Calculated properties

compound, symmetry, system, method, remark, energy relative to the unstrained cell [meV/atom]
Pd3Cu, Cmmm, +1.6% biaxial strain in the (001) plane, DFT-PBE, doubtful, 5.789